Simulation summary

Task: estimate the r2SCAN result for B3 beryllium selenide.
Answer: G_Hill 56.35 GPa, polycrystalline Young's modulus (Hill) 137.0 GPa, elastic stiffness coefficient c11 134.5 GPa, elastic stiffness coefficient c12 53.07 GPa, elastic stiffness coefficient c44 70.05 GPa and VRH Poisson's ratio 0.215

Task: estimate the SevenNet-l3i5 (machine-learned potential) result for Mg2LaPd (Cmcm).
Answer: G_Hill 11.84 GPa, polycrystalline Young's modulus (Hill) 33.04 GPa, VRH Poisson's ratio 0.395, longitudinal sound velocity vl (polycrystalline) 3.659 km/s, transverse elastic wave velocity in the polycrystal 1.524 km/s and elastic-constant Debye temperature TD 178.1 K

Q: What does PET-OMat-S (machine-learned potential) give for ZrMnPt2 (I4/mmm)?
A: The G_Hill is 61.91 GPa, the polycrystalline Young's modulus (Hill) is 160.0 GPa, the elastic stiffness coefficient c11 is 161.4 GPa, the elastic stiffness coefficient c12 is 86.22 GPa, the elastic stiffness coefficient c13 is 115.1 GPa and the elastic stiffness coefficient c33 is 247.0 GPa.

Task: estimate the EAM (force field) result for Fe4Co3Ni9 (R-3m).
Answer: G_Hill 65.88 GPa, polycrystalline Young's modulus (Hill) 173.8 GPa, elastic stiffness coefficient c11 282.4 GPa, elastic stiffness coefficient c12 113.0 GPa, elastic stiffness coefficient c13 85.49 GPa and elastic stiffness coefficient c33 307.5 GPa

Q: What does PET-OMat-S (machine-learned potential) give for ZnCd3Hg2S4Se2 (P1)?
A: The G_Hill is 17.95 GPa, the polycrystalline Young's modulus (Hill) is 48.12 GPa, the maximum phonon frequency at Γ (simulation cell) is 276.1 cm^-1, the energy relative to the composition-weighted average of Cd3Hg3S4Se2 and Zn3Cd3S4Se2 in their P1 forms is -4.677 meV per atom, the VRH Poisson's ratio is 0.341 and the longitudinal sound velocity vl (polycrystalline) is 3.610 km/s.

Task: estimate the PET-OMAD-S (machine-learned potential) result for Ba2TeH2 (I4/mmm).
Answer: G_Hill 22.08 GPa, polycrystalline Young's modulus (Hill) 53.88 GPa, elastic stiffness coefficient c11 98.71 GPa, elastic stiffness coefficient c12 -1.21 GPa, elastic stiffness coefficient c13 8.10 GPa and elastic stiffness coefficient c33 64.32 GPa

Task: estimate the PET-MAD-S 1.6 (machine-learned potential) result for RhPd2Cu5 (I4/mmm).
Answer: G_Hill 46.66 GPa, polycrystalline Young's modulus (Hill) 127.5 GPa, elastic stiffness coefficient c11 220.3 GPa, elastic stiffness coefficient c12 104.9 GPa, elastic stiffness coefficient c13 153.9 GPa and elastic stiffness coefficient c33 168.8 GPa

Q: What does PBEsol give for Rb4AuBr2Cl (P2/m)?
A: The G_Hill is 6.74 GPa, the polycrystalline Young's modulus (Hill) is 17.38 GPa, the VRH Poisson's ratio is 0.288, the longitudinal sound velocity vl (polycrystalline) is 2.409 km/s, the transverse elastic wave velocity in the polycrystal is 1.313 km/s and the elastic-constant Debye temperature TD is 128.6 K.

Task: estimate the PET-OMAD-S (machine-learned potential) result for MgCd2ZnTe2S2 (Cmm2).
Answer: G_Hill 16.91 GPa, polycrystalline Young's modulus (Hill) 45.51 GPa, maximum phonon frequency at Γ (simulation cell) 306.9 cm^-1, energy relative to the composition-weighted average of MgCd2ZnTe4 and MgCd2ZnS4 in their P-42m forms 41.74 meV per atom, VRH Poisson's ratio 0.346 and longitudinal sound velocity vl (polycrystalline) 3.850 km/s

Task: estimate the PBEsol result for SrCa2ZnO4 (Cmcm).
Answer: G_Hill 57.27 GPa, polycrystalline Young's modulus (Hill) 145.5 GPa and VRH Poisson's ratio 0.270

Q: What does SevenNet-0 (machine-learned potential) give for CsKRhF6 (P3m1) (remark: doubtful: it relaxed to a cell whose proportions differ from the given one's by over 8%)?
A: The G_Hill is 5.01 GPa, the polycrystalline Young's modulus (Hill) is 13.35 GPa, the maximum phonon frequency at Γ (simulation cell) is 539.4 cm^-1, the energy relative to the composition-weighted average of Cs2RhF6 and K2RhF6 in their P-3m1 forms is 6.916 meV per atom, the VRH Poisson's ratio is 0.332 and the longitudinal sound velocity vl (polycrystalline) is 2.293 km/s.

Q: What does MACE-MPA-0 (machine-learned potential) give for BaCoTaO5 (C2/c)?
A: The G_Hill is 38.27 GPa, the polycrystalline Young's modulus (Hill) is 102.8 GPa, the VRH Poisson's ratio is 0.344, the longitudinal sound velocity vl (polycrystalline) is 5.047 km/s, the transverse elastic wave velocity in the polycrystal is 2.463 km/s and the elastic-constant Debye temperature TD is 333.7 K.